crystal	space group	system	method	remark	result
AuCuIn$_2$Pb$_4$	P3m1	in the AuCuIn$_2$Sn$_4$ lattice	r2SCAN	-	mean nearest-neighbor separation 2.830 Å; mean radius of the first coordination shell around the lead site 2.925 Å
K2Ga2S3Se	R3m	on the lattice of Tl2Ga2S3Se	r2SCAN+D3(BJ)	-	mean nearest-neighbor separation 2.614 Å; average distance from the K site to its 4 nearest neighbors 2.923 Å
HfO$_2$	Pmn2$_1$	+3.38% [100]/[010] shear strain	HSE06	-	mean nearest-neighbor separation 2.068 Å; shortest Hf–X distance (X in the first shell) 2.056 Å; first-shell Hf bond distance (max.) 2.334 Å
SrCd$_3$Ga$_2$	P6/mmm	in the SrAg$_3$Ga$_2$ lattice	r2SCAN	-	mean nearest-neighbor separation 2.829 Å; average distance from the Cd site to its 8 nearest neighbors 2.811 Å
Ti$_2$Ta$_2$Se$_7$Te	Pm	in the Hf$_2$Ta$_2$Se$_7$Te lattice	r2SCAN+D3(BJ)	-	mean nearest-neighbor separation 2.604 Å; average distance from the Ti site to its 6 nearest neighbors 2.616 Å
Zr$_8$Au$_2$GaPd	P422	in the Zr$_8$Cu$_2$GaPd lattice	r2SCAN	-	mean nearest-neighbor separation 2.764 Å; average distance from the Au site to its 10 nearest neighbors 2.810 Å
TiNbO$_4$	I$\bar{4}$m2	+4.5% [100]/[001] shear strain	r2SCAN	-	mean nearest-neighbor separation 1.972 Å; shortest O–X distance (X in the first shell) 1.951 Å; first-shell O bond distance (max.) 2.054 Å
Sr$_2$Cu$_2$O$_5$	Pbam	uniaxial strain ∥ [100]: +2.4%, transverse dimensions constant	r2SCAN	-	mean nearest-neighbor separation 2.027 Å; shortest Cu–X distance (X in the first shell) 1.848 Å; first-shell Cu bond distance (max.) 2.120 Å
Mn$_2$FePd$_6$	Fmmm	+3% [100]/[010] shear strain	PBEsol	not the ground state	mean nearest-neighbor separation 2.588 Å; shortest Mn–X distance (X in the first shell) 2.590 Å; first-shell Mn bond distance (max.) 2.805 Å
AuSrS₂	R3̄m	-	r2SCAN	-	mean nearest-neighbor separation 2.421 Å; a 4.627 Å; length of lattice vector c 21.41 Å; mean radius of the first coordination shell around the sulfur site 2.233 Å
Ga2AlN2P	P63mc	-4.5% uniaxial strain along [1-100], other dimensions held	r2SCAN+rVV10	-	mean nearest-neighbor separation 1.964 Å; shortest Ga–X distance (X in the first shell) 1.933 Å; first-shell Ga bond distance (max.) 2.011 Å
TaB$_2$	P6/mmm	in the CrB$_2$ lattice	PBEsol	-	mean nearest-neighbor separation 1.888 Å; average distance from the Ta site to its 12 nearest neighbors 2.250 Å